Computed values

crystal & system & theory & remark & initial-state chemical shift of the Zn 1s binding energy from its mean in the defect-free film [eV] & initial-state Zn 1s core-level binding energy shift relative to the same atom in the defect-free structure [eV] \\
\hline
amorphous In-Zn-O with In:Zn = 1:5 & Zn atom (bonded to 4 O; 3.97 Å from the defect) at an O vacancy (charge 0; the missing O was bonded to 4 Zn; nearest metals Zn at 1.7 Å, Zn at 1.7 Å, Zn at 1.8 Å, Zn at 2.4 Å and Zn at 3.2 Å) & r2SCAN & not checked against measurements; a learned potential made the glass; with the core hole its sign may differ & -0.10 & -0.07 \\
amorphous Ga-Zn-O with Ga:Zn = 2:1 & Zn atom (bonded to 5 O; to 6 O without the defect; 3.55 Å from the defect) at interstitial H (charge +1; as a hydroxyl; nearest metals Ga at 2.4 Å, Ga at 2.5 Å, Zn at 2.5 Å, Ga at 2.6 Å and Ga at 3.4 Å) & r2SCAN & not checked against measurements; a learned potential made the glass; includes a lasting rearrangement of the glass; without the cell's charged background, about 0.2 eV higher per unit of positive charge; with the core hole its sign may differ & -0.50 & -0.10 \\
amorphous In-Zn oxide (In:Zn = 1:1) & Zn atom (neighbours O at 1.87, 1.95 and 2.12 Å; H at 1.71 Å; nearest metal In at 2.88 Å; 1.71 Å from the defect) at an O vacancy holding one H (charge +1; as H on metal; the missing O was bonded to 2 In and 2 Zn; nearest metals Zn at 1.9 Å, In at 2.1 Å, In at 2.2 Å, Zn at 2.3 Å and Zn at 3.0 Å) & r2SCAN & not checked against measurements; a learned potential made the glass; without the cell's charged background, about 0.2 eV higher per unit of positive charge; with the core hole its sign may differ & 0.81 & 0.67 \\
a-In–Ga–Zn–O with cation ratio In:Ga:Zn = 1:1:2 & Zn atom (bonded to 4 O; 2.86 Å from the defect) at interstitial H (charge -1; as a hydroxyl; nearest metals Zn at 2.4 Å, In at 2.6 Å, In at 2.7 Å, Ga at 2.9 Å and Zn at 2.9 Å) & r2SCAN & not checked against measurements; a learned potential made the glass; it may ionize in a larger cell; metals trap two of the electrons, and in HSE06 such forms are almost never as stable as charge +1; includes a lasting rearrangement of the glass; without the cell's charged background, about 0.2 eV higher per unit of positive charge; with the core hole its sign may differ & 0.21 & -0.25 \\